First-principles data

Within r2SCAN+rVV10, a surface Ru atom (bonded to 9 Ru, and to P of the adsorbate; 0.1 Å above the adsorbate-free surface's top heavy atom) beside intact adsorbed PH3 on clean Ru(0001) (coverage 0.99 per nm²) (remark: at best metastable, as a reacted form is lower) is found to have a length of the shortest ruthenium–ruthenium bond of 2.65 Å, a maximum bond distance r_max(Ru–Ru) of 2.72 Å and a d(Ru–P_ads) of 2.28 Å.
Within transition-state theory on rev-vdW-DF2//r2SCAN+rVV10, the reaction HfCp2Me2 → Hf(C5H5)2Me* + Me* (with further changes of bonds; HfCp2Me2 = bis(cyclopentadienyl)dimethylhafnium) on bare C54-TiSi2(001) (1.57 nm² cell, gas at 10 Pa) (remark: this method missed its lab check on sticking probabilities; a lower path may exist; a lower, reacted state exists; the slab has a lower form; with estimated vibrations) is found to have a log10 k_fwd (k_fwd in s⁻¹, adsorbed reactant) at 250 °C of 5.3.
Within optB88-vdW//rev-vdW-DF2, the reaction Rh(EtCp)(CO)* → Rh(CO)* + (EtCp)* on Rh(111) (remark: the same calculation in rev-vdW-DF2 missed its lab check; DFT didn't follow the whole path) is found to have an intrinsic activation energy of the surface step, from the adsorbed reactant of 0.65 eV.
An O atom (bonded to 3 Ga; 3.24 Å from the defect) at an O vacancy holding one H (charge -1; as H on metal; the missing O was bonded to 3 In and 1 Ga; nearest metals Ga at 1.7 Å, In at 1.8 Å, In at 2.5 Å, Ga at 3.6 Å and Ga at 3.7 Å) in non-crystalline In-Ga oxide of metal composition In:Ga = 1:1 was studied in HSE06 on r2SCAN geometries (remark: such values missed their lab check; a learned potential made the glass; metals trap two of the electrons, and in HSE06 such forms are almost never as stable as charge +1), where its C_Q (e²qQ/h) of ¹⁷O equals 5.16 MHz.
A Zn atom (bonded to 5 O at 1.97 to 2.50 Å) in amorphous In-Ga-Zn-O (In:Ga:Zn = 4:2:3) (defect-free, quenched sample 6) was studied in LAK on r2SCAN geometries (remark: such values missed their lab check; a learned potential made the glass), where its ⁶⁷Zn quadrupolar coupling constant C_Q equals 32.0 MHz.
the gas-phase dissociative ionization e⁻ + EtCOOH → CH3CHC(O)OH⁺ + H + 2 e⁻ (parent molecule: propionic acid) was studied in r2SCAN-D4//ωB97X-D3(BJ), where its thermochemical threshold Eth(0 K) equals 12.26 eV.
NaCl-type GaN with 25% Ca and 12.5% Ta substitution on the cation sublattice (stress-free, one quasi-random Ga30Ca12Ta6N48 cell) was studied in LDA (remark: not checked against measurements), where its a lattice parameter equals 4.473 Å.
Within r2SCAN with HSE06 band edges, Si_{Be} in wurtzite BeO in P6_3mc, #186 (remark: an unsure finite-size correction; a charge may not be stable; the host's gap may be too narrow) is found to have a (2-/3-) triple acceptor level above the valence band of 8.56 eV and a (2-/3-) triple acceptor level below the conduction band of 1.01 eV.
An O atom (bonded to 2 In and 3 Zn at 2.00 to 2.39 Å) in non-crystalline In-Zn oxide of metal composition In:Zn = 1:3 (defect-free, quenched sample 2) was studied in HSE06 on r2SCAN geometries (remark: such values missed their lab check; a learned potential made the glass), where its C_Q (e²qQ/h) of ¹⁷O equals -2.48 MHz.
the reaction 2/3 Al(CH3)3(g) + MoO2Cl2(g) → Mo(s) + 2/3 AlCl3(g) + 2 CO(g) + 3 H2(g) was studied in optB88-vdW//rev-vdW-DF2 (remark: this method missed its lab check, putting depositions too far uphill), where its ΔEel for the reaction equals 2.70 eV, its ΔG at 200 °C with each gas at 1 bar equals -0.15 eV, its ΔG at 300 °C with each gas at 1 bar equals -0.63 eV and its ΔG at 400 °C with each gas at 1 bar equals -1.10 eV.
Within transition-state theory on optB88-vdW//r2SCAN+rVV10, the reaction [C4H9S]* + Ru(tmm)(CO)3 → [C4H9S]Ru(tmm)(CO)2* + CO (Ru(tmm)(CO)3 = tricarbonyl(trimethylenemethane)ruthenium) at a full inhibitor layer of diethyl sulfide (bound by Et2S → C4H9S* + ½ H2; 2.7 per nm²) on bare Cu(111) (1.48 nm² cell, gas at 10 Pa) (remark: not checked against measurements; an unconfirmed saddle; with estimated vibrations) is found to have an Arrhenius activation energy at 250 °C, relative to the adsorbed state of 1.48 eV, a log10 k_fwd (k_fwd in s⁻¹, adsorbed reactant) at 250 °C of -1.2, a log10(k_−1/s⁻¹) for the reverse step at 250 °C of 8.5 and a log10 of the reaction probability at 250 °C of -15.0.
Within DD-r2SCAN, F on O's site next to a vacancy of O in HfZrO4 in Pc (an ordered alloy, in its lowest form at each charge) (remark: not checked against measurements) is found to have a V_rel (q = -3, EF = VBM) of 7.6 Å3, a trace of the relaxation volume tensor for q = -3, EF at the CBM of 1.1 Å3, a rate of change of the formation energy with equibiaxial tensile strain in (001), charge -3, Fermi level at the top of the valence band of -22 meV/% and a strain coefficient of the formation energy for uniaxial stress along [100], tension positive, charge state q = -3, EF = VBM of 113 meV/%.